Computed values

LiBa2InTe3 (space group P3m1, No. 156) was studied in r2SCAN+rVV10, where its ΔH_f equals -1.43 eV per atom. YNi4Zn8 (space group I4/mmm, No. 139) was studied in DFT (r2SCAN), where its ΔH_f equals -0.31 eV per atom.